Q: What does r²SCAN give for hexagonal Ir<sub>3</sub>ScB<sub>2</sub> in P6/mmm?
A: The shear modulus of elasticity is 150 GPa, the Young's modulus of elasticity is 380 GPa, the Poisson's ratio σ is 0.27, the ρ<sub>calc</sub> is 13.9 g cm⁻³, the incompressibility K is 273 GPa and the Ranganathan–Ostoja-Starzewski anisotropy index is 0.01.